When Ga5BAs6 in P3m1 (+1.5% biaxial strain in the (10-10) plane) is calculated with PBEsol (remark: doubtful), the energy relative to the unstrained cell is 4.315 meV/atom.
When GaN (gallium nitride) (+1.5% biaxial strain in the (0001) plane, other dimensions held) is calculated with GFN1-xTB (tight binding), the energy relative to the unstrained cell is 4.193 meV/atom and the mean in-plane stress, positive in tension is 3.333 GPa.
We ran r2SCAN+D3(BJ) on PF5 (phosphorus pentafluoride) in No. 194 (+4.5% shear strain between [1-100] and [0001]) and found that its energy relative to the unstrained cell is 0.344 meV/atom and its shear stress is 0.167 GPa.
When cobalt aluminum silicide (Co4Al3Si) in No. 146 (+1.6% biaxial strain in the (0001) plane) is calculated with SevenNet-l3i5 (machine-learned potential), the energy relative to the unstrained cell is 5.431 meV/atom and the mean in-plane stress, positive in tension is 4.460 GPa.
When TiCoCuAl intermetallic in No. 99 (-0.5% uniaxial strain along [100]) is calculated with PET-OMAD-S (machine-learned potential), the energy relative to the unstrained cell is 0.119 meV/atom and the uniaxial stress, positive in tension is -0.600 GPa.
When niobium tungsten molybdenum selenide (NbW2MoSe8) in No. 25 (-3.6% uniaxial strain along [001]) is calculated with GFN1-xTB (tight binding), the energy relative to the unstrained cell is 11.33 meV/atom and the uniaxial stress, positive in tension is -5.456 GPa.
When scandium tantalum vanadium oxide (Sc2TaVO8) in No. 82 (-3% biaxial strain in the (001) plane, other dimensions held) is calculated with r²SCAN (remark: doubtful), the energy relative to the unstrained cell is 31.62 meV/atom.
When scandium lead niobium oxide (ScPb2NbO6) in No. 38 (-1% biaxial strain in the (001) plane) is calculated with PBEsol, the energy relative to the unstrained cell is 2.465 meV/atom and the mean in-plane stress, positive in tension is -2.633 GPa.